Computed values

bare Ir(111), reaction NH3 → NH2* + H* (dissociative adsorption), 1.02 nm² cell / transition-state theory on RPBE//r2SCAN+rVV10 (remark: r2SCAN+rVV10 missed its lab check on barriers) / decadic logarithm of the rate per available site in 1/s, from the gas phase over the barrier, at 1 Torr and 300 °C: -3.0 / decadic logarithm of the rate per available site in 1/s, from the gas phase over the barrier, at 1 Torr and 400 °C: -2.2 / log10 of the surface reaction rate constant in s⁻¹, starting from the adsorbed state, at 100 °C: -3.4 / log10 of the surface reaction rate constant in s⁻¹, starting from the adsorbed state, at 200 °C: -0.1 / log10 of the surface reaction rate constant in s⁻¹, starting from the adsorbed state, at 300 °C: 2.2 / log10 of the surface reaction rate constant in s⁻¹, starting from the adsorbed state, at 400 °C: 3.7
(111) face of germanium capped with chlorine atoms, reaction AsH3(g) + Cl* → AsH2* + HCl(g) (exchange with a surface group; the two bonds swap partners) at a surface Ge atom, surface cell area 1.25 nm² / HSE06-D3(BJ)//r2SCAN+rVV10 with a CCSD(T) cluster correction (remark: not checked against measurements) / E_ads before reaction (negative = bound): -0.15 eV / E(separated products) − E(separated reactants): -0.22 eV / reaction energy ΔE, separated reactants → adsorbed products (before desorption): -0.38 eV / desorption energy of the gaseous product: 0.17 eV